Simulation summary

hexagonal Laves phase Ru2Sc was studied in PBEsol + Boltzmann transport (remark: the same calculation in r2SCAN missed its lab check; the mean free path is too short for Boltzmann transport to be reliable), where its λa at 295 K, electron mean free path from (ρλ)_a/ρph,a equals 1.91 nm, its c-axis electron mean free path at 295 K, ρλ/ρph equals 1.62 nm, its current-weighted electron mean free path along the a axis at 295 K equals 2.34 nm and its c-axis electron mean free path at 295 K (current-weighted average) equals 1.81 nm.

Lu6Ni2Ga (space group Immm) (r2SCAN structure, axes a < b < c) was studied in LAK + Boltzmann transport with a constant relaxation time (remark: the same calculation in r2SCAN missed its lab check on Hall coefficients for a constant mean free path; a component's sign depends on the scattering that is assumed), where its initial slope dρ_H/dB of the ordinary Hall resistivity for B ∥ a at 295 K (negative if electron-like) equals -0.826 ×10⁻¹⁰ m³/C, its initial slope dρ_H/dB of the ordinary Hall resistivity for B ∥ b at 295 K (negative if electron-like) equals 12.5 ×10⁻¹⁰ m³/C, its low-field ordinary RH (295 K, H ∥ c) equals 7.70 ×10⁻¹⁰ m³/C and its directional mean of the ordinary Hall coefficient for ωcτ ≪ 1 at 295 K (RH < 0 for electrons) equals 6.45 ×10⁻¹⁰ m³/C.

The reaction Mo(CO)6 → Mo(CO)5* + CO* at a full inhibitor layer of butyl(dimethylamino)dimethylsilane (bound by SiMe2(nBu)(NMe2) → SiC8H20N* + ½ H2; 2.0 per nm²), less one molecule per cell, on pristine W(110) (1.48 nm² cell, gas at 10 Pa) was studied in transition-state theory on optB88-vdW//r2SCAN+rVV10 (remark: not checked against measurements; from a constrained structure, not a true saddle; with estimated vibrations), where its log10 of the back-reaction rate constant in s⁻¹ at 250 °C equals 10.9 and its log10 γ (γ = reaction probability per collision) at 250 °C equals 0.0.

An In atom (bonded to 5 O at 2.06 to 2.25 Å) in low-density amorphous InGaZnO4 (5.24 g/cm³) (defect-free, quenched sample 7) was studied in r2SCAN with semicore states (remark: such values missed their lab check, which had only other elements; a learned potential made the glass), where its ¹¹⁵In quadrupolar coupling constant C_Q equals 189 MHz.

Within RPBE on r2SCAN geometries, the recoil ejection of F from the surface of (2×1)-reconstructed Si(100) surface with each dimer bearing one H and one OH, the latter always on the same side of the row, and then 2.5 × 10¹⁴ cm⁻² of F put in place of OH (kick along the outward normal to the F atom, which has 1 F-Si bond to the surface and lies 0.60 Å below the highest atom, 1.18 nm² cell at 0 K) (remark: the same calculation in r2SCAN missed its lab check on differences between elements' cohesive energies) is found to have a neutral F removal energy at frozen geometry of 5.57 eV.

Within r2SCAN+rVV10, a short-circuited TiC(111)/GaN(0001)/TiC(111) capacitor with a wurtzite film and C-terminated electrodes (8 cation planes thick, rock-salt TiC strained to fit the film, single domain, planes counted from the interface that the polarization points away from) (remark: not checked against measurements; an interface reacted) is found to have a plane-resolved DOS at E = EF in cation plane no. 7 of 0.021 per eV per cation and a plane-resolved DOS at E = EF in cation plane no. 8 of 0.12 per eV per cation.

a Si dangling bond back-bonded to three N atoms near the interface of Si3N4 on the polar faces of GaN (5.1 Å into the amorphous Si3N4 from interface 2, the N face, (000-1), of GaN against Si3N4, total charge 0, reaction: Si• + H2 → Si-H + H) was studied in RPBE (remark: one path at one site in one model; not checked against measurements), where its activation barrier in the forward direction equals 0.53 eV, its reverse barrier equals 0.05 eV and its total-energy change from initial to final state equals 0.48 eV.

Within HISS, an O vacancy with added N near the interface of amorphous Al2O3 on bixbyite In2O3(001) (4.7 Å into the bixbyite In2O3 from interface 1) (remark: one site in one model; shallow levels aren't counted) is found to have a thermodynamically stable charge state q at EF = Ev of bixbyite In2O3 of 3 e and a stable charge state with the Fermi level at the conduction band minimum of bixbyite In2O3 of -1 e.

Within a collision-limit estimate on CCSD(T)//PBE0-D3(BJ), the gas-phase reaction W(tBu)F5 → WF5 + tBu (remark: not checked against measurements) is found to have a log₁₀ of the upper-bound high-pressure-limit rate coefficient in s⁻¹ at 200 °C of 1.2, a log₁₀ of the upper-bound high-pressure-limit rate coefficient in s⁻¹ at 300 °C of 4.6 and a log₁₀ of the upper-bound high-pressure-limit rate coefficient in s⁻¹ at 400 °C of 7.0.

A Ga atom (neighbours O at 1.92, 1.97, 2.00, 2.00 and 2.05 Å; H at 1.78 Å; nearest metal In at 3.01 Å; 1.78 Å from the defect) at interstitial H (charge -1; as H on metal; nearest metals Ga at 1.8 Å, In at 2.0 Å, Ga at 2.8 Å, Ga at 3.0 Å and Ga at 3.2 Å) in amorphous 2:3:1 indium-gallium-zinc oxide was studied in LAK ΔSCF on r2SCAN geometries (remark: not checked against measurements; a learned potential made the glass; usually not the lowest form at this charge; without the cell's charged background, about 0.2 eV higher per unit of positive charge), where its Ga 2p binding energy relative to the average for gallium in the defect-free film equals -0.25 eV.

Within r²SCAN, an O atom (bonded to 1 In, 1 Ga and 2 Zn; 2.93 Å from the defect) at an O vacancy holding two H (charge +2; as one H on metal and a hydroxyl; the missing O was bonded to 1 Ga and 3 Zn; nearest metals Ga at 1.7 Å, Zn at 2.1 Å, Zn at 2.2 Å, Zn at 2.7 Å and Ga at 3.0 Å) in amorphous 1:3:2 indium-gallium-zinc oxide (remark: not checked against measurements; a learned potential made the glass; includes a lasting rearrangement of the glass; without the cell's charged background, about 0.2 eV higher per unit of positive charge; with the core hole its sign may differ) is found to have an initial-state ΔBE(O 1s) vs. the O mean in the defect-free film of 0.02 eV and an O 1s binding energy shift without final-state effects, relative to the same atom in the absence of the defect of 0.20 eV.

Within RPBE//rev-vdW-DF2, the elementary step HCOOH* + * → HCOO* + H* on Rh(211) (remark: not checked against measurements) is found to have a reaction energy with each species adsorbed separately of -0.75 eV.

the TiSi(210) slab with one Al atom substituted at the Ti site 5.1 Å below its Si/Ti-terminated surface (axes b < c < a) was studied in RPBE on rescaled rev-vdW-DF2 geometries (remark: the same calculation in rev-vdW-DF2 missed its lab check on pure metals), where its E_f(Al_Ti) with respect to solid Al and Ti equals 2.64 eV.

Within DFT-LDA, bilayer GaSe (parallel, AbbA BccB stacking) (sites lettered from the bottom, anions in capitals, in an applied vertical field D/ε0, positive upward, atoms held fixed, steps are vacuum above minus below, without the applied field's own drop) (remark: not checked against measurements) is found to have a step in electrostatic potential at an applied E-field of -2 V nm⁻¹ of -2731.8 mV, a step in electrostatic potential at an applied E-field of -1 V nm⁻¹ of -1381.2 mV, a step in electrostatic potential at an applied E-field of -0.4 V nm⁻¹ of -571.0 mV, a step in electrostatic potential at an applied E-field of 0 V nm⁻¹ of -30.9 mV, a step in electrostatic potential at an applied E-field of 0.4 V nm⁻¹ of 509.3 mV and a step in electrostatic potential at an applied E-field of 1 V nm⁻¹ of 1319.4 mV.

An O atom (bonded to 2 In and 2 Zn at 1.96 to 2.16 Å) in amorphous 5:1:3 indium-gallium-zinc oxide (defect-free, quenched sample 2) was studied in r2SCAN with semicore states (remark: such values missed their lab check; a learned potential made the glass), where its ¹⁷O NMR quadrupolar coupling parameter C_Q equals 2.49 MHz.

CH3C(CH3)NC(ads) → CH3C(CH2)NC(ads) + H(ads) on NiSi(111) with mixed Ni/Si termination was studied in rev-vdW-DF2, where its r(C···H) of the scissile bond in the transition structure equals 1.70 Å, its ν‡ (magnitude of the imaginary frequency, fixed slab) equals 858 cm^-1, its net adsorbate charge at the transition state from Bader analysis equals -2.37 e and its ZPE correction to the forward barrier equals -0.17 eV.

A monovacancy adjacent to a monovacancy (VGe–VGe) in Ge (germanium) (at the measured lattice, charge -1, spin 1/2, about Cs symmetry, nucleus: Ge with 4 Ge at 2.45 to 2.50 Å, 2.5 Å from the atom with the most spin, mean of 2 alike, the lower in isotropic coupling's size of 2 such) was studied in r2SCAN on HSE06 geometries (remark: this charge is never the stable one; may be spin-contaminated; the isotropic part lacks core polarization), where its isotropic ⁷³Ge hyperfine constant equals -3.62 MHz and its b(⁷³Ge) (hyperfine tensor with A∥ = a + 2b) equals -1.06 MHz.

Within scalar-relativistic ωB97M-V, an isolated system of one neutral titanium atom and one neutral gallium atom (lowest electronic state found, head-on collision, by centre-of-mass energy) (remark: not checked against measurements) is found to have a minimum internuclear distance at a collision energy of 1000 eV of 0.525 Å and a minimum internuclear distance at a collision energy of 3000 eV of 0.3642 Å.

Within LC-ωPBE-D3(BJ)/SMD//B3LYP-D4, the formation of HCl and SiF2(SiH3)(OSiH3) from SiF2(SiH3)2 and HOCl in aqueous solution (undissociated molecules at 1 mol/L in pure water, no explicit solvent) (remark: checked against only a few measurements) is found to have a ΔrG(25 °C) of -458.1 kJ mol⁻¹.

A Ni interstitial defect (Ni_i) in ZrB2 (zirconium boride) (space group P6/mmm) was studied in r²SCAN (remark: not checked against measurements; may not be converged with the cell's size; it pushes an atom of B off its site), where its Ni defect formation energy (reference: elemental bulk Ni) equals 5.61 eV.

Within r2SCAN + T-matrix and Boltzmann transport, Al at the Mg position (AlMg) in MgO (magnesia) (charge +1, no free-carrier scattering, 1e20 defects/cm³) (remark: this method missed its lab check on dopants that give free carriers; the defect's scattering is probably a little low) is found to have a reduction in lattice thermal conductivity at 300 K of 7.2 % and a thermal resistivity increment ΔW (300 K) of 1.4 m K/kW.

Within HISS, the N_O defect in a-In-Zn-O (In/Zn = 5/1) (at an O site originally bonded to In at 2.04 Å, In at 2.07 Å, In at 2.11 Å, Fermi level at the conduction band minimum, against ½N2 and ½O2) (remark: a learned potential made the glass; not checked against measurements, and a related check on crystals missed; one site in one model) is found to have a defect formation energy, q = +1 of 5.24 eV and a defect formation energy, q = -1 of 4.75 eV.

an M-phase (P21/c) Hf0.5Zr0.5O2 (010) film with 6 layers of metal ions and vacuum on both sides (Hf and Zr in alternate planes, bare) was studied in r2SCAN+rVV10 (remark: not checked against measurements), where its mean cation Bader charge QB in cation layer 1 from the surface, averaged over the upper and lower faces equals 2.62 e, its mean cation Bader charge QB in cation layer 2 from the surface, averaged over the upper and lower faces equals 2.65 e and its mean cation Bader charge QB in cation layer 3 from the surface, averaged over the upper and lower faces equals 2.66 e.

electron-impact cracking of GeF2(NH2) gas to GeF(NH2)⁺ + F + 2e⁻ was studied in CCSD(T)//ωB97X-D3(BJ) (remark: not checked against measurements), where its 0 K thermochemical threshold energy equals 12.85 eV.

wurtzite GaN with Y on 33.3% of the cation sites ((0001) film at -1% biaxial strain, one quasi-random Ga32Y16N48 cell, single domain) was studied in GGA-PBEsol (remark: the same calculation in r2SCAN+rVV10 missed its lab check), where its piezoelectric strain coefficient d33,f of a clamped thin film, normal to the film plane equals 7.61 pm/V.

A Zn atom (bonded to 4 O; 3.28 Å from the defect) at an O vacancy (charge 0; the missing O was bonded to 1 In, 1 Ga and 1 Zn; nearest metals In at 1.9 Å, Zn at 2.0 Å, Ga at 2.0 Å, Zn at 3.2 Å and Zn at 3.3 Å) in amorphous 1:1:4 indium-gallium-zinc oxide was studied in LAK on r2SCAN geometries (remark: such values missed their lab check; a learned potential made the glass; it may ionize in a larger cell; the sign means little, as η is near 1), where its C_Q (e²qQ/h) of ⁶⁷Zn equals 15.9 MHz.

Y at the Hf position (YHf) in m-hafnium dioxide (charge 0, spin 1/2, about C1 symmetry, nucleus: O with 2 Hf at 2.14 to 2.16 Å and 1 Y at 2.37 Å, with the most spin) was studied in HSE (remark: a lower, rearranged state exists), where its isotropic ¹⁷O HFCC equals -43.9 MHz, its ¹⁷O anisotropic hfi parameter (A∥ − a)/2 equals -119 MHz, its quadrupolar coupling constant χ of oxygen-17 equals -14.3 MHz, its asymmetry parameter of the electric-field-gradient (EFG) tensor equals 0.29, its ∫(ρ↑ − ρ↓) dV over the atom's Voronoi cell equals 0.798 electrons and its l = 0 projected spin population in the atom's PAW sphere equals 0.011 electrons.

Within ωB97X-D3(BJ), gaseous TaOCl3⁻ (doublet, anion of: trichlorooxotantalum) is found to have a Ta–O distance of 1.726 Å, a length of the shortest bond between central Ta and ligand Cl of 2.368 Å, a longest centre–ligand distance r_max(Ta–Cl) of 2.402 Å, a narrowest Cl–Ta–Cl angle of 91 degrees, a maximum bond angle θ(Cl-Ta-Cl) of 115 degrees and a smallest ∠(Cl–Ta–O) of 110 degrees.

O vacancy close to the Si(111)/SiO2 interface (2.5 Å into the amorphous SiO2 from interface 2, at a site bonded to 2 Si) was studied in TASK (remark: one site in one model; shallow levels aren't counted), where its stable charge state throughout the Si band gap equals 0.00 e.

Within r2SCAN+rVV10, the reaction [C2H3O2]* + TiCl4 → Cl* + [C2H3O2]TiCl3* at a full inhibitor layer of acetic acid (bound by AcOH → C2H3O2* + ½ H2; 7.6 per nm²) on pristine Ru(0001) (1.57 nm² cell) is found to have a r‡(Ti–O) for the reacting atoms of 1.86 Å, a r‡(Ti–Cl) for the reacting atoms of 2.86 Å and a r‡(Cl–Ru) for the reacting atoms of 3.58 Å.

A vacancy of Ga in zinc-blende GaAs (space group F-43m) (charge 0, spin 3/2, about C3v symmetry, nucleus: As with 4 Ga at 2.45 to 2.47 Å, 7.96 Å from the atom with the most spin, mean of 3 alike) was studied in PBEsol on HSE06 geometries (remark: not a gapped ground state in this method), where its quadrupole coupling constant e²qQ/h of ⁷⁵As equals 8.45 MHz and its ∫(ρ↑ − ρ↓) dV over the atom's Voronoi cell equals 0.037 electrons.

Substitutional Ta on the Ru sublattice at an anti-phase boundary on (112) in RuAl (ruthenium monoaluminide) (space group Pm-3m) (with a shift of 1/2[11-1], after sliding sideways from the ideal structure) was studied in PBEsol on r2SCAN geometries (remark: not checked against measurements), where its segregation energy at the site closest to the fault plane (negative = bound) equals -1.012 eV.